DFT results

formula & symmetry & case & theory & DOS near E$_F$ (about ±0.4 eV) [states/eV per atom] \\
\hline
anti-ThCr2Si2-type BiLa$_2$O$_2$ & - & strontium dopant on a bismuth site, site fraction 1/5 & GGA-PBEsol & 0.114 \\
CaHfCu4Al2 & P-6m2 & neutral Hf vacancy, 32-atom cell & r²SCAN & 0.416 \\
Pt$_4$Rh & R$\bar{3}$m, rhombohedral & palladium dopant on a platinum site (next to 12 Pt), site fraction 1/28 & HSE06 & 1.169 \\
PtIr$_3$Ge$_4$ & Pm, monoclinic & ruthenium dopant on an iridium site (site 1 of 3), site fraction 1/12 & r2SCAN+SOC & 0.385 \\
Pt$_4$LaCa & F$\bar{4}$3m, cubic & - & LDA & 0.595 \\
Al$_8$CoLa$_2$ & Cmmm, orthorhombic & gallium dopant on an aluminum site (site 3 of 3), site fraction 1/24 & HSE06 & 0.275 \\
Hf$_2$CSe MAX phase & - & neutral selenium antisite on the carbon site, supercell of 32 atoms & AM05 & 0.291 \\
Al$_2$VNb & P4/mmm, tetragonal & - & r²SCAN & 0.618 \\